Computed values

| formula | space group | system | functional | remark | distance from the Er atom to its nearest neighbour, O (charge +2) [Å] | displacement of the Er atom from the lattice site (charge +2) [Å] | distance from the Er atom to its nearest neighbour, O (charge +1) [Å] | displacement of the Er atom from the lattice site (charge +1) [Å] | distance from the Er atom to its nearest neighbour, O (charge 0) [Å] | displacement of the Er atom from the lattice site (charge 0) [Å] |
|---|---|---|---|---|---|---|---|---|---|---|
| rhombohedral IGZO | #160 | Er_Ga center | DD-RSH-CAM | this charge state isn't settled | 2.04 | 0.46 | 2.09 | 0.05 | 2.11 | 0.04 |